{"compound": "CoPtCu", "space_group": "I4mm", "system": "(100) surface, 5.3 Å film", "method": "HSE06", "net magnetic moment μ [μB per atom]": 0.8}
{"compound": "MnTe4", "space_group": "P4/mcc", "method": "PBEsol+SOC", "remark": "not the ground state", "net magnetic moment μ [μB per atom]": 0.6}